Calculated properties

We ran DFT (r2SCAN) on SrCdO₂ [R-3m] and found that its volume is 15.0 Å^3/atom. When CdNb₂O₆ [C2/m] is calculated with CHGNet 0.3.0 (machine-learned potential), the volume is 14.0 Å^3/atom.